Relaxed structures from a DFT study of Fe on In's site in InP (F-43m)

They can include metastable forms, forms that only their symmetry keeps from distorting, and reference structures, such as a clean host or a free molecule. Many lattices were held, and may come from another functional. Learned potentials proposed many of the starting structures, and made any amorphous part.

A supercell with the defect (1 Fe, 107 In and 108 P atoms, charge -1, net moment 4 μB), relaxed in HSE06:
216
Lattice="0 0 17.7201 0 17.7203 0 -17.7203 0 0" pbc="T T T"
In -11.826 0 0
In -5.894 0 0
In -14.799 2.922 0.029
In -8.86 2.949 0
In -11.818 5.902 0
In -5.901 5.901 0
In 0 5.894 0
In -14.771 8.86 0
In -8.86 8.86 0
In -2.95 8.86 0
In -11.819 11.819 0
In -5.901 11.819 0
In 0 11.826 0
In -8.86 14.771 0
In -2.92 14.8 0.029
Fe -17.717 17.718 0.004
P -16.31 1.407 1.396
P -1.408 16.317 1.395
P -10.34 1.476 1.476
P -4.42 1.477 1.475
P -13.296 4.425 1.471
P -7.382 4.427 1.477
P -1.476 4.42 1.474
P -16.244 7.381 1.475
P -10.338 7.382 1.475
P -4.427 7.382 1.478
P -13.293 10.339 1.477
P -7.382 10.339 1.475
P -1.476 10.34 1.475
P -16.245 13.302 1.474
P -10.339 13.293 1.477
P -4.424 13.297 1.471
P -13.301 16.244 1.474
P -7.381 16.245 1.476
In -14.806 0.029 2.909
In -8.86 0 2.949
In -17.694 2.913 2.91
In -5.897 2.945 2.947
In -2.945 5.897 2.947
In 0 8.86 2.95
In -14.776 11.824 2.946
In -11.824 14.776 2.946
In -0.028 14.808 2.91
In -2.914 17.692 2.909
In -11.821 2.952 2.952
In -14.768 5.9 2.951
In -8.86 5.903 2.951
In -11.817 8.861 2.951
In -5.903 8.86 2.951
In -8.86 11.817 2.951
In -2.952 11.82 2.951
In -5.9 14.768 2.952
P -13.301 1.47 4.417
P -7.382 1.476 4.428
P -1.474 1.474 4.415
P -16.25 4.418 4.416
P -10.338 4.428 4.429
P -4.428 4.428 4.429
P -13.292 7.383 4.429
P -7.383 7.383 4.429
P -1.476 7.382 4.428
P -16.244 10.339 4.428
P -10.338 10.338 4.429
P -4.428 10.338 4.429
P -13.293 13.292 4.428
P -7.382 13.292 4.429
P -1.47 13.303 4.416
P -16.246 16.247 4.415
P -10.339 16.244 4.428
P -4.418 16.251 4.417
In -11.822 0.003 5.898
In 0 0 5.893
In -2.946 2.946 5.896
In -14.769 2.951 5.897
In -8.86 2.95 5.905
In -17.718 5.898 5.898
In -11.816 5.905 5.905
In -5.904 5.904 5.905
In -14.77 8.861 5.905
In -8.86 8.86 5.904
In -2.95 8.86 5.905
In -11.817 11.817 5.904
In -5.905 11.816 5.905
In -0.003 11.822 5.897
In -14.775 14.775 5.896
In -8.86 14.771 5.905
In -2.952 14.769 5.897
In -5.898 17.718 5.898
P -16.245 1.476 7.38
P -10.34 1.474 7.381
P -4.426 1.476 7.38
P -13.293 4.427 7.382
P -7.383 4.428 7.384
P -1.476 4.427 7.38
P -16.246 7.38 7.381
P -10.337 7.383 7.383
P -4.428 7.382 7.384
P -13.292 10.338 7.383
P -7.383 10.337 7.383
P -1.474 10.34 7.381
P -16.244 13.294 7.38
P -10.338 13.292 7.383
P -4.427 13.293 7.382
P -13.294 16.244 7.38
P -7.38 16.246 7.381
P -1.476 16.245 7.38
In -14.771 0 8.86
In -8.86 0 8.86
In -2.949 0 8.86
In 0 2.949 8.86
In -11.817 2.95 8.86
In -5.903 2.95 8.86
In -14.77 5.903 8.86
In -8.86 5.905 8.86
In -2.951 5.903 8.86
In -11.816 8.86 8.86
In -5.905 8.86 8.86
In 0 8.86 8.86
In -14.77 11.817 8.859
In -8.86 11.816 8.86
In -2.951 11.817 8.86
In -11.817 14.77 8.859
In -5.904 14.77 8.861
In 0 14.771 8.86
P -13.294 1.476 10.34
P -7.379 1.474 10.34
P -1.475 1.475 10.341
P -16.244 4.427 10.34
P -10.337 4.428 10.337
P -4.427 4.427 10.339
P -13.292 7.383 10.337
P -7.383 7.383 10.337
P -1.474 7.379 10.34
P -16.246 10.341 10.339
P -10.337 10.337 10.337
P -4.428 10.337 10.337
P -13.293 13.293 10.338
P -7.383 13.292 10.337
P -1.476 13.294 10.34
P -16.245 16.245 10.34
P -10.34 16.246 10.339
P -4.426 16.244 10.34
In -5.897 0.003 11.823
In 0 0 11.828
In -14.775 2.945 11.824
In -8.86 2.95 11.816
In -2.951 2.951 11.824
In -11.816 5.904 11.815
In -5.904 5.904 11.815
In -0.002 5.897 11.823
In -14.771 8.86 11.815
In -8.86 8.86 11.815
In -2.95 8.86 11.815
In -17.718 11.822 11.822
In -11.816 11.816 11.814
In -5.904 11.816 11.816
In -14.769 14.769 11.823
In -8.86 14.77 11.815
In -2.945 14.775 11.824
In -11.822 17.718 11.822
P -16.246 1.474 13.305
P -10.338 1.476 13.292
P -4.418 1.469 13.304
P -13.292 4.429 13.292
P -7.382 4.428 13.291
P -1.469 4.417 13.305
P -16.244 7.382 13.292
P -10.337 7.383 13.291
P -4.427 7.382 13.291
P -13.292 10.338 13.291
P -7.383 10.337 13.291
P -1.477 10.338 13.292
P -16.25 13.302 13.303
P -10.338 13.292 13.291
P -4.428 13.292 13.292
P -7.381 16.244 13.292
P -1.474 16.246 13.305
P -13.302 16.251 13.303
In -8.86 0 14.771
In -2.912 0.029 14.812
In -11.824 2.945 14.774
In -0.026 2.912 14.812
In -5.899 2.952 14.769
In -14.775 5.897 14.773
In -8.86 5.903 14.769
In -2.952 5.899 14.769
In -11.817 8.86 14.768
In -5.903 8.86 14.769
In 0 8.86 14.771
In -14.768 11.821 14.768
In -8.86 11.817 14.769
In -2.946 11.824 14.774
In -17.694 14.807 14.81
In -11.82 14.768 14.768
In -5.896 14.775 14.774
In -14.808 17.692 14.81
P -13.301 1.477 16.245
P -7.38 1.476 16.245
P -16.243 4.42 16.245
P -10.338 4.427 16.243
P -4.423 4.423 16.25
P -13.293 7.382 16.243
P -7.381 7.381 16.245
P -1.475 7.381 16.245
P -16.245 10.34 16.244
P -10.338 10.338 16.245
P -4.427 10.339 16.243
P -13.296 13.296 16.249
P -7.382 13.293 16.243
P -1.476 13.301 16.245
P -10.34 16.245 16.244
P -4.419 16.244 16.246
P -1.406 1.402 16.328
P -16.313 16.316 16.324
In -2.919 2.919 17.691
In -14.8 14.8 17.689
